Calculated properties

[HSE] chalcopyrite CuInS2(110) (I-42d, no. 122), d_slab = 5.8 Å: calculated bandgap = 2.0 eV [experiment: bulk CuInS2 (I-42d): band gap = 1.53 eV (bulk)]